Simulation summary

| formula | space group | system | method | remark | result |
|---|---|---|---|---|---|
| amorphous organosilicate dielectric (SiCOH) with a CH₂ bridge fraction of 0.25 (model composition Si₃₂C₁₆O₄₈H₃₂) | - | one N2 molecule, guest in the most stable position of one cell, its centre 2.7 Å from the nearest atom of the empty glass, nearest guest–host pair N–H at 2.58 Å | r2SCAN on r2SCAN+rVV10 geometries | not checked against measurements; the glass is a bond-switching model | gas insertion energy E_ins (w.r.t. the free gas, negative for binding) -0.05 eV |
| dmap adsorbed on Al-terminated θ-CuAl2(001) | - | dmap: 1-dimethylamino-2-propoxide | rev-vdW-DF2 | - | adsorbate net charge from Bader charge analysis -1.05 e; adsorption-induced work function change at a coverage of one adsorbate per 1.46 nm² -1.09 eV; highest harmonic vibrational frequency of the adsorbate 3026 cm-1 |
| Ge–O bond cleavage in Ge(OH)F₂-OGe(OH)₃ (a cluster model of GeO₂) by HF₂⁻ in aqueous solution | - | 3 additional explicit H₂O, etchant at 1 mol L⁻¹, associative reaction path | B3LYP-D4/C-PCM | this method missed its lab check | free-energy increase ΔG at 25 °C between the two states identified by ωB97M-V as setting the barrier 40.5 kJ/mol |
| substrate-free HfO₂ film with a thickness of 8 cation layers, cut parallel to the (111) plane of the polar Pca21 crystal | - | polar c axis, 45 Å² surface cell with 4 H₂O adsorbed per face and 1 H⁺ moved from the P+ face to the P− face | r2SCAN+rVV10 | not checked against measurements; some molecules are loosely bound and turn easily; sensitive to the arrangement of H; the k-mesh can miss a band edge | EA (bulk band edge, positive polar face) 1.35 eV; electron affinity χ of the negatively poled surface, referenced to the bulk conduction band minimum 0.16 eV |
| dipalladium silicide (Pd₂Si) | P6̄2m, No. 189 | point defect Pd_Si, crystallographic Si site with multiplicity 1 and Wyckoff letter b | LAK + defect scattering theory | not checked against measurements; the crystal distorts easily, so it may depend on the cell; may not be converged with the cell's size; a host atom left its site as it relaxed; may depend on the cell's size | average residual resistivity per at.% over crystal directions, dilute limit 80.3 μΩ cm per at.% |
| the gas-phase reaction TiCp2(OMe)2 → TiCp2(OMe) + OMe | - | - | CCSD(T)//PBE0-D3(BJ) | not checked against measurements | bond strength as the dissociation enthalpy at T = 298 K 300.6 kJ/mol |
| gaseous MoF5(NH2) | - | name: amidopentafluoromolybdenum | ωB97X-D3(BJ) | - | shortest centre–ligand Mo–F bond distance 1.835 angstrom; center-to-ligand d_max(Mo–F) 1.852 angstrom; d(Mo–N) 1.906 angstrom; F-Mo-F bond angle (min.) 84 deg; maximum F-Mo-F angle 163 deg; smallest F–Mo–N bond angle 79 deg |
| amorphous mixed oxide of indium, gallium and zinc in the atomic proportions 2:2:1 | - | O atom (bonded to 2 In and 1 Zn; 3.54 Å from the defect) at interstitial H (charge +1; as a hydroxyl; nearest metals Ga at 2.5 Å, Zn at 2.6 Å, In at 2.8 Å, In at 2.8 Å and In at 3.0 Å) | HSE06 on r2SCAN geometries | such values missed their lab check; a learned potential made the glass | ¹⁷O quadrupolar coupling constant C_Q 5.06 MHz |